PBEsol+D3(BJ) gives BiSb3Se4Te2 (space group Cm) a directionally averaged hole effective mass (harmonic mean) of 0.438 m₀.
r2SCAN+D3(BJ)-ATM gives a freestanding sheet of ordered W0.4Mo0.6S0.4Se1.6 (space group Cm) (2 monolayers) a directionally averaged hole effective mass (harmonic mean) of 1.308 m₀.
PBEsol+D3 gives ordered Cd0.25Zn0.625Hg0.125S0.25Te0.75 (space group Amm2) a directionally averaged hole effective mass (harmonic mean) of 0.176 m₀.
r2SCAN+rVV10 predicts that a freestanding sheet of OPb (space group Pnma) (1 ML) has a directionally averaged hole effective mass (harmonic mean) of 0.572 m₀.
BLYP gives Sr2HfZrO6 (space group P4/m) a directionally averaged hole effective mass (harmonic mean) of 1.299 m₀ and a highest Γ-point phonon frequency of the simulation cell of 736.9 1/cm.
DFT-r2SCAN predicts that BaGa2Se4 (space group Cccm) has a directionally averaged hole effective mass (harmonic mean) of 0.708 m₀, an arithmetic mean of the Voigt and Reuss shear moduli of 16.64 GPa, an E_Hill of 41.98 GPa, a Poisson's ratio νH in the Hill approximation of 0.262, a polycrystalline longitudinal sound velocity of 3.285 km/s and a polycrystalline transverse sound velocity of 1.866 km/s.
PBEsol+D3 predicts that SrCaMgPBi (space group Cmc21) has a directionally averaged hole effective mass (harmonic mean) of 0.264 m₀.
DFT (LDA) gives Ga2SeTe2 (space group Cc) a directionally averaged hole effective mass (harmonic mean) of 0.351 m₀.
DFT-PBEsol gives GeNaP (space group P63mc) a directionally averaged hole effective mass (harmonic mean) of 0.435 m₀, an arithmetic mean of the Voigt and Reuss shear moduli of 28.06 GPa, an E_Hill of 69.01 GPa, an elastic stiffness c11 of 109.4 GPa and an elastic stiffness c12 of 23.02 GPa.
DFT-PBEsol predicts that InGa3Al2N6 (space group P31m) has a directionally averaged hole effective mass (harmonic mean) of 0.492 m₀, an arithmetic mean of the Voigt and Reuss shear moduli of 99.67 GPa, an E_Hill of 253.0 GPa, an elastic stiffness c11 of 328.6 GPa and an elastic stiffness c12 of 125.5 GPa.
MS0 predicts that ordered Hf0.5Ti0.5Se2 (space group Pc) has a directionally averaged hole effective mass (harmonic mean) of 0.317 m₀.
DFT-r2SCAN predicts that Cl6H3K2Na (space group C2/m) (remark: doubtful) has a directionally averaged hole effective mass (harmonic mean) of 1.551 m₀.